Simulation summary

Formula & System & Theory & Result \\
\hline
alpha-Al2O3 & oxygen interstitial, charge +1, spin 1/2, about C1 symmetry, nucleus: Al with 6 O at 1.81 to 1.98 Å, 2.44 Å from the atom with the most spin & PBEsol on HSE06 geometries & e²qQ/h of ²⁷Al 3.08 MHz; spin-up minus spin-down electron count in the atom's Voronoi cell 0.003 electrons \\
w-AlN & carbon-hydrogen pair (C_N–H_i), charge +1, spin 1/2, about Cs symmetry, nucleus: Al with 3 N at 1.84 to 1.85 Å and 1 C at 2.22 Å, 2.22 Å from the atom with the most spin & hybrid DFT (HSE06) & e²qQ/h of ²⁷Al 21.5 MHz; asymmetry parameter of the electric-field-gradient (EFG) tensor 0.07; spin-up minus spin-down electron count in the atom's Voronoi cell 0.053 electrons; PAW-sphere s spin population of the atom -0.003 electrons; p-orbital spin population in the atom's PAW sphere 0.020 electrons; integrated d spin density inside the atomic PAW sphere 0.015 electrons \\